DFT results

Task: estimate the r²SCAN result for the P_N–Sc_Ga complex in hexagonal GaN (spin-polarized, total moment 1 μB at charge state +1 and 0 μB at charge state 0) (remark: the pair isn't bound at some charges; one charge would lose its carrier to a band; such energies were too low in their lab check).
Answer: vertical emission energy if radiative (electron capture at charge +1) 2.14 eV and vertical photoionization energy (hole release from charge +1) 0.22 eV

Task: estimate the HISS result for Cr_Al in 2H-AlN (spin-polarized, total moment 3 μB at charge state 0 and 4 μB at charge state -1) (remark: such values missed their lab check).
Answer: vertical emission energy if radiative (electron capture at charge 0) 1.85 eV, vertical photoionization energy (electron release from charge -1) 3.67 eV, vertical emission energy if radiative (hole capture at charge -1) 2.95 eV and vertical photoionization energy (hole release from charge 0) 4.77 eV

Q: What does HISS give for the C_Si–Ti_Si complex in β-Si3N4 (space group #176) (net magnetization 0 μB (q = 0), 1 μB (q = -1), metastable geometry for q = 0) (remark: such values missed their lab check)?
A: The vertical emission energy if radiative (electron capture at charge 0) is 2.64 eV, the vertical photoionization energy (electron release from charge -1) is 4.20 eV, the vertical emission energy if radiative (hole capture at charge -1) is 2.43 eV and the vertical photoionization energy (hole release from charge 0) is 3.99 eV.

Q: What does HISS give for Mn on C's site in diamond (C) (net spin 1 μB at charge 0 and 0 μB at charge -1) (remark: such values missed their lab check)?
A: The vertical emission energy if radiative (electron capture at charge 0) is 2.57 eV, the vertical photoionization energy (electron release from charge -1) is 2.63 eV, the vertical emission energy if radiative (hole capture at charge -1) is 3.39 eV and the vertical photoionization energy (hole release from charge 0) is 3.45 eV.